First-principles data

a-Si3N4 with an areal density of 4.3 per nm² for NH2 and 4.3 per nm² for NH, reaction N-H* + MoO2Cl2 → N-MoO2Cl* + HCl at a full inhibitor layer of acetylacetone (enol) (bound by Hacac + NH2* → C5H7O2* + NH3; 3.4 per nm²), less one molecule per cell,, 1.16 nm² surface unit cell, gas-phase pressure of 10 Pa
functional: transition-state theory on ωB97M-V//r²SCAN+rVV10
remark: not checked against measurements; its edge-sharing tetrahedra may be unusually reactive; one patch of a glass that a learned potential made; the slab has a lower form; with estimated vibrations
Arrhenius activation energy Ea with the adsorbed state as initial state, T = 400 °C: 1.13 eV
log10[k(400 °C)/s⁻¹] for the adsorbed precursor state reacting: 4.8
log10(k_−1/s⁻¹) for the reverse step at 400 °C: 11.4
decadic logarithm of the reaction probability per incident molecule at 400 °C: -6.0

nitrogen substituting for oxygen in amorphous indium gallium zinc oxide (In:Ga:Zn = 2:2:1), charge +1, as N bonded to an O, with O bonded to Ga at 1.95 Å, Zn at 2.06 Å, In at 2.29 Å, and N bonded to Ga at 1.91 Å, Ga at 2.22 Å, In at 2.25 Å
functional: DFT (r2SCAN)
remark: a learned potential made the glass
O–N bond length: 1.583 angstrom
highest local vibrational mode frequency of the defect (harmonic, frozen host): 719 cm-1
net charge on that O (Bader partitioning): -0.94 e
net charge on that N (Bader partitioning): -0.94 e

amorphous In-Ga-Zn oxide (In:Ga:Zn = 1:3:6), Ga atom (bonded to 4 O at 1.82 to 1.89 Å), defect-free, quenched sample 1
functional: HSE06 on r²SCAN geometries
remark: such values missed their lab check; a learned potential made the glass; the sign means little, as η is near 1
⁷¹Ga NMR quadrupolar coupling parameter C_Q: 23.3 MHz

monoclinic HfO2 [P2_1/c, no. 14], boron on the hafnium site, charge -1, C1 symmetry, local vibrational mode: the 3rd highest of 3, mostly of atoms other than the defect's B
functional: DFT (r2SCAN)
fraction of the mode's kinetic energy on one O atom 1.40 Å from the defect B atom: 0.38
fraction of the mode's kinetic energy on one O atom 1.38 Å from the defect B atom: 0.31
fraction of the mode's kinetic energy on one O atom 1.36 Å from the defect B atom: 0.27
KE(defect B)/KE(mode): 0.03

gaseous CH2I2⁻, doublet, in loosely held pieces, anion of: diiodomethane
functional: ωB97X-D3(BJ)
zero point energy (ZPE): 0.611 eV
min. harmonic vib. freq.: 22 cm-1
highest harmonic frequency ω_max: 3311 cm-1

molecular O2 at an interstitial site in a-In-Zn-O (In:Zn atomic ratio 1:1), at a site beside a void where it rests at charge 0 as a triplet O2 molecule, with O bonded to In at 2.39 Å, and O bonded to In at 2.64 Å, Fermi level at the conduction band minimum, against O2 gas
functional: HSE06 (relaxed in HSE06)
remark: a learned potential made the glass; not checked against measurements, and a related check on crystals missed; without dispersion; one site in one model
E_form, charge state 0: 1.64 eV
E_form, charge state -1: 1.00 eV
E_form, charge state -2: 0.59 eV

gas-phase electron-impact dissociative ionization e + ReO2F2 → ReO2F⁺ + F + 2e
functional: ωB97M-V//ωB97X-D3(BJ)
remark: not checked against measurements
thermochemical onset at 0 K: 14.47 eV

Ir self-diffusion along the coincidence interface of Ir(111) with TiN(001), matched at 16:11 surface cells, rotated by 4.3°, TiN strained by 3.6% and 0.3%
functional: RPBE
remark: the same calculation in r2SCAN missed its lab check; an idealized interface
[-101] diffusion activation energy, migration plus any defect formation: 2.55 eV
[1-21] diffusion activation energy, migration plus any defect formation: 2.55 eV
minimum activation energy over directions, referenced to bulk diffusion: -1.52 eV

Ta2N [P-31m, no. 162], Cl trapped at a vacancy of N, lowest in energy of the symmetry-distinct N sites, Cl–Ta coordination number 6
functional: RPBE on rescaled r²SCAN geometries
remark: not checked against measurements; the lowest interstitial has a host atom off its site, which may take a high barrier to reach
binding energy Eb between the vacancy and the Cl interstitial (zero-point vibrations omitted, positive if binding is favourable): 2.31 eV
trapping energy of interstitial chlorine at the vacancy (positive if trapping is favourable, including r2SCAN zero-point energy): 2.31 eV

4H-SiC, complex formed by phosphorus on the carbon site and a carbon vacancy, 4H polytype, charge +2, spin 1/2, on the quasi-cubic site of C and the quasi-cubic site of C, about C1 symmetry, nucleus: C with 4 Si at 1.87 to 1.90 Å, 4.96 Å from the atom with the most spin, mean of 2 alike
functional: PBEsol on HSE06 geometries
A_iso(¹³C): 22.3 MHz
b(¹³C) (where A∥ = a + 2b): 3.26 MHz
spin density integrated over the atom's Voronoi cell: 0.033 electrons

wurtzite GaN [P63mc], Li on Ga's site next to O on N's site, in its lowest form at each charge
functional: DFT (r2SCAN)
remark: not checked against measurements
minimum principal component of the elastic dipole tensor for q = 0 (positive = expansive): -2.8 eV
intermediate eigenvalue of the elastic dipole tensor in charge state 0 (positive for lattice expansion): 2.6 eV
highest principal component of the elastic dipole tensor, P_max (charge state 0, positive for expansion of the host): 3.0 eV

amorphous In-Ga-Zn oxide (In:Ga:Zn = 1:1:2), O atom (bonded to 1 In, 1 Ga and 1 Zn; 3.79 Å from the defect) at interstitial H (charge -1; as a hydroxyl; nearest metals Zn at 2.5 Å, In at 2.6 Å, Zn at 2.6 Å, Zn at 2.9 Å and Zn at 3.0 Å)
functional: DFT (r2SCAN)
remark: not checked against measurements; a learned potential made the glass; it may ionize in a larger cell; metals trap two of the electrons, and in HSE06 such forms are almost never as stable as charge +1; includes a lasting rearrangement of the glass; without the cell's charged background, about 0.2 eV higher per unit of positive charge; with the core hole its sign may differ
initial-state contribution to the O 1s binding energy shift from the average over O atoms in the defect-free film: -0.19 eV
initial-state ΔBE(O 1s) vs. the same atom without the defect: -0.03 eV

post-reaction complex of the gas-phase protolysis Pt(CH2CHCH2)2 + HCl → Pt(CH2CHCH2)Cl + CH3CHCH2, multiplicity = 1
functional: ωB97M-V//ωB97X-D3(BJ)
remark: not checked against measurements
H − H(separated reactants) at 298 K: -114.7 kJ/mol

clean (100) surface of TiN, bis(ethylcyclopentadienyl)ruthenium adsorbed on a full inhibitor layer of pyrrole (bound by pyrrole → C4H4N* + ½ H2; 3.9 per nm²), 1.78 nm² surface unit cell
functional: r²SCAN+rVV10
remark: not checked against measurements; the inhibitors move aside, over an unknown barrier
molecular E_ads, negative for exothermic adsorption: -0.50 eV

undoped tetragonal Hf0.5Zr0.5O2 (P42/nmc) with charge-uncompensated vacancies on 3.12% of O sites, coherent with the (001) plane of the polar phase at 0% biaxial strain, in its own most stable orientation, one SQS supercell (Hf16Zr16O62)
functional: r²SCAN+rVV10
remark: this method missed its lab check
average clamped static dielectric constant: 66.3
clamped static out-of-plane κ for a fourfold axis lying in the film plane: 92.8
ε_min^S (static, smallest principal value): 17.8
intermediate principal static κ at fixed strain: 88.1
largest principal static dielectric constant at fixed strain: 93.0

amorphous In-Ga-Zn oxide (In:Ga:Zn = 5:1:6), Zn atom (bonded to 5 O; 3.97 Å from the defect) at an O vacancy (charge 0; the missing O was bonded to 1 In and 3 Zn; nearest metals In at 1.5 Å, Zn at 1.5 Å, Zn at 2.4 Å, Zn at 2.9 Å and In at 3.5 Å)
functional: DFT (r2SCAN)
remark: not checked against measurements; a learned potential made the glass; it may ionize in a larger cell; with the core hole its sign may differ
initial-state contribution to the Zn 1s binding energy shift from the average over Zn atoms in the defect-free film: -0.07 eV
initial-state ΔBE(Zn 1s) vs. the same atom without the defect: 0.12 eV

gaseous Ir(PF3)4, name: tetrakis(trifluorophosphine)iridium
functional: ωB97X-D3(BJ)
central atom–ligand distance d(Ir–P): 2.200 angstrom
smallest P–Ir–P valence angle: 98 deg
largest ∠P–Ir–P: 136 deg

bixbyite In2O3 [Ia-3, no. 206], complex formed by carbon on the oxygen site and an oxygen vacancy, charge +1, spin 1/2, about C1 symmetry, nucleus: O with 4 In at 2.16 to 2.21 Å, 2.93 Å from the atom with the most spin
functional: PBEsol on HSE06 geometries
remark: this charge is never the stable one
a_iso(¹⁷O): -22.1 MHz
anisotropic ¹⁷O hyperfine coupling constant b (A∥ = a + 2b): -8.86 MHz
¹⁷O CQ: 0.83 MHz
spin density integrated over the atom's Voronoi cell: 0.058 electrons

OH-covered a-SiO2 with 4.1 OH sites per nm², reaction O-H* + Si2H6 → O-SiH2(SiH3)* + H2 (first ligand exchange), 1.45 nm² surface cell
functional: r²SCAN+rVV10
remark: one patch of a glass that a learned potential made
highest occupied level of the slab relative to the vacuum level before the reaction: -8.14 eV
pre-reaction slab LUMO (vs. vacuum): -1.94 eV
Δμz per cell at the TS relative to the surface before reaction (z along the outward normal): -0.07 e Å
transition-state Hirshfeld charge of the reacting silicon atom: 0.26 e

GeH2(NH2)⁻ + NH2 channel of dissociative attachment to GeH2(NH2)2 in the gas phase
functional: CCSD(T)//ωB97X-D3(BJ)
remark: not checked against measurements
thermochemical onset at 0 K: 2.24 eV

otherwise H-passivated (110) surface of Si, band of the bend of SiH bonded to three Si (6 modes per cell) at the reacting site before the step SiHCl3(g) → SiCl3* + H* (at two bonded surface atoms (bare Si and bare Si)), 1.3 nm² supercell
functional: r²SCAN+rVV10
remark: not checked against measurements; this method's intensities are noisy on Si and Ge, and weak ones by twofold or more
surface-normal component of the infrared intensity per cell: 3.1 km/mol

the gas-phase reaction Hf(CH3O)(MeCp)2(CH3) + cyclo[OSiH2OSiH2] → Hf(OSiH2OSiH2CH3)(CH3O)(MeCp)2, second reactant: a molecular model of a siloxane ring of two Si; surface modeled: silica
functional: PBE0-D3(BJ)//ωB97X-D3(BJ)
remark: not checked against measurements
298 K reaction enthalpy: -215.1 kJ/mol

the second transition state in the aqueous cleavage of the Si-O bond of Si(OSiH3)2(OCH3)-OSiH3 (a cluster model of SiO2) by acid hydrolysis with H3O⁺, 3 further explicit waters, etchant at 1 mol/L, associative path; at this point: Si-O breaks
functional: B3LYP-D4/C-PCM
interatomic distance r(Si-O) for the bond to the departing group: 2.315 angstrom
magnitude of the imaginary frequency ν‡: 111 cm-1

InGaZnO4 [P2/m], N on O's site next to Zn on Ga's site, Ga and Zn ordered in rows, charge +3, C1 symmetry, local vibrational mode: the highest of 3
functional: DFT (r2SCAN)
remark: its lab check passed, but had no case like this
ν_harm: 1092 cm-1
harmonic wavenumber after ¹⁴N → ¹⁵N isotopic substitution at the defect N atom: 1069 cm-1

the aqueous cleavage of the Si-Si bond of Si(SiH3)(OH)2-SiH3 (a cluster model of silicon) by OH⁻, 3 further explicit waters, etchant at 1 mol/L, associative path
functional: ωB97M-V/C-PCM//B3LYP-D4
remark: this method missed its lab check; the change with temperature is unreliable
log10 of the pseudo-first-order Eyring rate constant per bond in s⁻¹ at 80 °C and 1 mol/L etchant: 6.1

distorted-rutile NbO2 [I4_1/a, no. 88], interstitial phosphorus
functional: hybrid DFT (HSE06)
remark: this charge state isn't settled
nearest-neighbour P–O distance, charge state +1: 1.66 angstrom
nearest-neighbour P–O distance, charge state -1: 1.74 angstrom
nearest-neighbour P–O distance, charge state -3: 2.32 angstrom

reaction Ru(C6H6)(chd)* + O* → Ru(C6H6)* + cyclo[CH(O)CH2CH2CHCHCH]* on Ru(0001) precovered with 5.0 O per nm², 1.59 nm² cell, chd: 1,3-cyclohexadiene
functional: optB88-vdW//rev-vdW-DF2
remark: the same calculation in rev-vdW-DF2 missed its lab check on clean surfaces' barriers; only an estimate, as no saddle converged
activation energy relative to the separately adsorbed reactants: 4.32 eV

CI3 + F channel of gas-phase CFI3 dissociation
functional: CCSD(T)//ωB97X-D3(BJ)
remark: not checked against measurements
bond cleavage energy at 0 K: 4.16 eV

LuNiSn [Pnma, no. 62], structure optimized with r2SCAN, axes chosen so that c > a > b
functional: DFT-PBEsol
ρλ along the a axis at constant λ: 19.1 ×10⁻¹⁶ Ω m²
product of bulk resistivity and electron mean free path for current along b, with constant mean free path: 12.2 ×10⁻¹⁶ Ω m²
ρλ along the c axis at constant λ: 24.1 ×10⁻¹⁶ Ω m²
ρ·λ (constant-MFP model, with ρ taken as 3/Tr σ): 17.1 ×10⁻¹⁶ Ω m²

fluorine adatom on copper (110)
functional: DFT-PBEsol
remark: the same calculation in r2SCAN+rVV10 missed its lab check on barriers
ΔE_hop, easy direction: 0.387 eV

isolated neutral Ga–Rb diatomic system, lowest-energy electronic solution found, head-on encounter, energy as ECM
functional: scalar-relativistic PBE0
remark: not checked against measurements
classical turning point at 1 eV: 2.330 angstrom
classical turning point at 3 eV: 2.058 angstrom
classical turning point at 10 eV: 1.704 angstrom
classical turning point at 30 eV: 1.390 angstrom
classical turning point at 100 eV: 1.074 angstrom
classical turning point at 300 eV: 0.823 angstrom

two-Si-backed N dangling-bond trap near Si3N4 on polar-face Al0.25Ga0.75N, 3.3 Å into the amorphous Si3N4 from interface 2, the N face, (000-1), of Al0.25Ga0.75N against Si3N4, total charge 0, reaction: N• + H2 → N-H + H
functional: LC-ωPBE + transition-state theory with a kT/h prefactor
remark: one path at one site in one model; the released atom ends up bonded, not free; an end point may not be fully relaxed; more than one step, with one saddle converged; the reactants have a lower arrangement; not checked against measurements
log10 of the zero-point-energy-corrected forward reaction frequency in Hz (s⁻¹) at 125 °C: 6.8
log10 of the zero-point-energy-corrected forward reaction frequency in Hz (s⁻¹) at 400 °C: 9.5